Formula, Space group, System, Theory, Remark, Result, experiment
WNbMo₄, P-3m1, -, r²SCAN+SOC, -, mean atomic volume 16 A^3/atom, -
MgZrIrCo, F-43m, -, HSE06, -, "ν_VRH 0.249; speed of sound (longitudinal, polycrystalline) 5.580 km s⁻¹; polycrystalline shear wave velocity 3.225 km s⁻¹; Debye temperature derived from elastic moduli 428.9 K", -
TiMo₃, Fm-3m, -, PBEsol, -, mean atomic volume 15 A^3/atom, -
Cu3AsSe4, I-42m, +0.8% uniaxial strain along [001], HISS, doubtful, calculated band gap 1.0 eV, unstrained Cu3AsSe4 (I-42m): band gap 0.88 eV (298 K)
Hf₃ZrN₄, Pmm2, constrained to the Hf₃TiN₄ lattice, HSE03+SOC, -, electronic density of states near the Fermi level (within about 0.2 eV) 0.188 states/eV per atom, -
Sc3Zn4Si2, P-62m, -, PET-MAD-S 1.6 (machine-learned potential), -, wavenumber of the lowest-lying optical phonon at the Brillouin zone centre (negative if imaginary) 128.1 cm-1, -
LaNi3ZnAl, P2/m, -, HSE06, -, calculated band gap 0.0 eV, -
LiTiRhPb, F-43m, -, PBEsol, without LO-TO splitting, top zone-centre optical mode 387 cm-1, -